Calculated properties

[PET-OMAD-S (machine-learned potential)] GaZn2Sr (space group R-3m): isotropic shear modulus μ (Hill approximation) = 23.03 GPa, Young's modulus (Voigt–Reuss–Hill average) = 58.40 GPa, polycrystalline Poisson's ratio ν (Hill average) = 0.268, vL (polycrystal) = 3.654 km/s, vt (polycrystal) = 2.057 km/s, θD from elastic constants = 243.2 K
[PET-MAD-S 1.6+D3(BJ) (machine-learned potential)] LuHBrI (space group P6_3mc): isotropic shear modulus μ (Hill approximation) = 21.15 GPa, Young's modulus (Voigt–Reuss–Hill average) = 51.93 GPa, c11 = 107.8 GPa, c12 = 25.79 GPa, c13 = 6.55 GPa, c33 = 37.06 GPa
[PET-OMat-S (machine-learned potential)] AlZrC2 (space group P4/mmm): isotropic shear modulus μ (Hill approximation) = 108.3 GPa, Young's modulus (Voigt–Reuss–Hill average) = 271.0 GPa, c11 = 374.6 GPa, c12 = 90.68 GPa, c13 = 101.5 GPa, c33 = 304.2 GPa
[DFT-PBEsol] InNa3I3Cl3 (space group P1): isotropic shear modulus μ (Hill approximation) = 6.83 GPa, Young's modulus (Voigt–Reuss–Hill average) = 18.23 GPa, frequency of the highest optical mode at Γ in the computed cell = 225.0 cm-1, polycrystalline Poisson's ratio ν (Hill average) = 0.335, vL (polycrystal) = 2.751 km/s, vt (polycrystal) = 1.372 km/s
[SevenNet-0 (machine-learned potential)] Sc3YGe4 (space group Cm): isotropic shear modulus μ (Hill approximation) = 22.50 GPa, Young's modulus (Voigt–Reuss–Hill average) = 62.17 GPa, frequency of the highest optical mode at Γ in the computed cell = 217.9 cm-1, E_mix (ref. ScGe and YGe, both Cmcm) = 12.78 meV per atom, polycrystalline Poisson's ratio ν (Hill average) = 0.381, vL (polycrystal) = 4.727 km/s
[PET-OMAD-S (machine-learned potential)] SrCa2As2P (space group Amm2): isotropic shear modulus μ (Hill approximation) = 27.22 GPa, Young's modulus (Voigt–Reuss–Hill average) = 68.67 GPa, frequency of the highest optical mode at Γ in the computed cell = 358.3 cm-1, E_mix (ref. Ca3As2P and Sr3As2P, both P-62m) = 10.59 meV per atom, polycrystalline Poisson's ratio ν (Hill average) = 0.262, vL (polycrystal) = 4.786 km/s
[PET-MAD-S 1.6 (machine-learned potential)] Ag2PbS2 (space group P-3m1): isotropic shear modulus μ (Hill approximation) = 15.67 GPa, Young's modulus (Voigt–Reuss–Hill average) = 43.25 GPa, c11 = 80.24 GPa, c12 = 49.68 GPa, c13 = 49.75 GPa, c33 = 81.83 GPa
[MACE-MPA-0+D3(BJ) (machine-learned potential)] PbThCs2S4 (space group P2/m): isotropic shear modulus μ (Hill approximation) = 19.63 GPa, Young's modulus (Voigt–Reuss–Hill average) = 49.94 GPa, frequency of the highest optical mode at Γ in the computed cell = 273.9 cm-1, polycrystalline Poisson's ratio ν (Hill average) = 0.272, vL (polycrystal) = 3.380 km/s, vt (polycrystal) = 1.892 km/s
[MACE-MPA-0 (machine-learned potential)] AgLiSO4 (space group I-4): isotropic shear modulus μ (Hill approximation) = 10.43 GPa, Young's modulus (Voigt–Reuss–Hill average) = 28.80 GPa, c11 = 55.51 GPa, c12 = 31.42 GPa, c13 = 34.78 GPa, c33 = 48.74 GPa
[PET-OMat-S (machine-learned potential)] Pb3SSeTe (space group P3m1): isotropic shear modulus μ (Hill approximation) = 21.32 GPa, Young's modulus (Voigt–Reuss–Hill average) = 54.84 GPa, polycrystalline Poisson's ratio ν (Hill average) = 0.286, vL (polycrystal) = 3.030 km/s, vt (polycrystal) = 1.658 km/s, θD from elastic constants = 175.8 K
[MACE-MPA-0 (machine-learned potential)] Pb2Sb2O7 (space group Imma): isotropic shear modulus μ (Hill approximation) = 68.68 GPa, Young's modulus (Voigt–Reuss–Hill average) = 175.9 GPa, polycrystalline Poisson's ratio ν (Hill average) = 0.281, vL (polycrystal) = 5.301 km/s, vt (polycrystal) = 2.926 km/s, θD from elastic constants = 398.2 K
[PET-MAD-S 1.6 (machine-learned potential)] YRbSeTe (space group R3m): isotropic shear modulus μ (Hill approximation) = 16.04 GPa, Young's modulus (Voigt–Reuss–Hill average) = 39.46 GPa, c11 = 66.40 GPa, c12 = 16.33 GPa, c13 = 16.59 GPa, c33 = 21.43 GPa